Calculated properties

AuGa2Se4 (space group P-42m), neutral Au vacancy, 28-atom cell / PBEsol / density of states within about 0.4 eV of the Fermi level: 0.216 states/eV per atom
CoMoTiV (space group F-43m), neutral vacant titanium site (Va_{Ti}), 32-atom simulation cell / r2SCAN / density of states within about 0.4 eV of the Fermi level: 0.714 states/eV per atom
Ba3NaO9Ru2 (space group P-3m1) / HSE06 / density of states within about 0.4 eV of the Fermi level: 0.420 states/eV per atom
C7Ta5Ti2 (space group R-3m), substitutional zirconium impurity at the titanium site (Zr_{Ti}), 16.7% Zr-doped / PBEsol / density of states within about 0.4 eV of the Fermi level: 0.292 states/eV per atom
Mg2Ge (space group P31m), Li substituting for Mg (4-fold site), 1 in 18 / r2SCAN / density of states within about 0.4 eV of the Fermi level: 0.205 states/eV per atom
Y4CSeS (space group Imma) / PBEsol / density of states within about 0.4 eV of the Fermi level: 0.560 states/eV per atom / energy of mixing from Y4CS2 and Y4CSe2 in the Cmmm structure: 13.52 meV/atom
SrMg2Rh2 (space group I4/mmm), neutral Rh vacancy, 25-atom cell / mTASK / density of states within about 0.4 eV of the Fermi level: 0.342 states/eV per atom
Si4CGe3 (space group Pmm2) / PBEsol / density of states within about 0.4 eV of the Fermi level: 0.107 states/eV per atom